Simulation summary

Compound  Space group  Case  Theory  Remark  Result
Mo7CrN8  P3m1  -  BLYP  -  V/N 10.4 Å³/atom
Ta3V  P2/m  -0.8% biaxial strain in the (001) plane  GGA-PBEsol  -  near-Fermi-level density of states (DOS, window half-width ≈ 0.2 eV) 1.452 states/eV per atom; ΔE vs. the undeformed cell 1.636 meV per atom; mean in-plane stress σ∥ (positive = tensile) -2.129 GPa
In2Sc4GaN7  Imm2  -  SCAN  doubtful: it includes the strain energy of another functional's geometry  ΔHf -1.21 eV per atom
Zr3N  R-3c  -1.5% biaxial strain in the (0001) plane  PET-OMAD-S (machine-learned potential)  -  ΔE vs. the undeformed cell 5.738 meV per atom; mean in-plane stress σ∥ (positive = tensile) -3.549 GPa
ordered ZnS0.5Se0.5  P3m1  -1.6% biaxial strain in the (0001) plane  Stillinger-Weber (force field)  -  ΔE vs. the undeformed cell 4.761 meV per atom; mean in-plane stress σ∥ (positive = tensile) -2.328 GPa
PtNi5Al2  R-3m  at 4 GPa  GGA-PBE  -  near-Fermi-level density of states (DOS, window half-width ≈ 0.2 eV) 0.750 states/eV per atom
ordered In0.5Ga0.5N  P3m1  P3m1 order with 25% unlike pairs  DFT-LDA  -  lattice parameter a 3.324 Å; c-axis lattice parameter 10.92 Å; ρ_calc 6.754 g/cm³; average distance from each atom to its closest neighbor 1.993 Å
Ge2STe  Pm  -  GW (G₀W₀@PBE)  -  theoretical E_gap 0.53 eV